Computed values

We ran PBEsol on r2SCAN geometries on vacancy-mediated Sc diffusion in AlNTi2 [P6_3/mmc] (on Al's site, paired with a vacancy of Al) (remark: the same calculation in r2SCAN missed its lab check; an upper bound; diffusion in real samples may be far faster) and found that its activation energy of diffusion with equilibrium vacancies, referenced to bulk Al is 3.95 eV.
We ran RPBE//r2SCAN+rVV10 on the reaction O-V(NEtMe)3* → O-V(NEtMe)(NMeCHMe)* + HNEtMe (hydrogen transfer between ligands; following O-H* + V(NEtMe)4 → O-V(NEtMe)3* + HNEtMe; the grafted V is bonded to one O of the surface) on hydroxylated α-cristobalite SiO2(101) with 4.9 single silanols per nm² (1.63 nm² cell) (remark: not checked against measurements) and found that its E_rxn to fully separated products is 0.98 eV, its E_rxn to the isolated products, best site sampled is 0.93 eV, its energy of reaction to the adsorbed products (desorption not included) is 1.12 eV and its energy cost of desorbing the gaseous product from the surface is -0.15 eV.
We ran r2SCAN+rVV10 on the reaction In-O + H2 → In-H + H-O of one molecule with one In-O bond in In2O3 glass (at one 2.23 Å bond picked as typical, with the attacked In bonded to 6 O, and the leaving O to 4 In at angles of 101°, 103° and 114° to the bond, at the transition state) (remark: a learned potential made the glass; reducing the cations instead may be far more favourable) and found that its atoms-in-molecules (AIM) charge on the In undergoing attack is 1.94 e, its net Bader charge on the departing O is -1.25 e, its atoms-in-molecules (AIM) net charge of the molecule's attacking hydrogen is -0.08 e and its net atomic charge of the transferred H from Bader analysis is 0.07 e.
When the complex formed by interstitial Li and Zn on the Ga site (Li_i–Zn_Ga) in β-Ga2O3 (charge +2, spin 1, on the Ga site with 4 O at a mean 1.84 Å, about Cs symmetry, nucleus: Ga with 4 O at 1.83 to 1.86 Å, 3.25 Å from the atom with the most spin) is calculated with HSE06 (remark: the isotropic part lacks core polarization), the ⁶⁹Ga principal hyperfine coupling constant (smallest in magnitude) is -21.7 MHz, the ⁶⁹Ga principal hyperfine coupling constant (second largest in magnitude) is -22.9 MHz and the largest-magnitude principal value of the ⁶⁹Ga hyperfine tensor is -23.1 MHz.